We ran PET-OMAD-S (machine-learned potential) on HgMg<sub>2</sub>SeTe<sub>2</sub> (I-4m2, tetragonal) and found that its B<sub>0</sub> is 39 GPa.
When AlP<sub>2</sub>Sc (P3m1, trigonal) is calculated with DFT (LDA) (remark: without LO-TO splitting), the highest Γ-point phonon frequency is 394 cm⁻¹.
When CsCl-type ClK is calculated with DFT-PBEsol, the static dielectric constant is 8.2. Measurements on ClK (Fm-3m) find a static permittivity of 4.64.
We ran DFT (LDA) on MgZnO2 (P-6m2) (+1% biaxial strain in the (0001) plane) and found that its mean atomic volume is 10.8 Å³ per atom.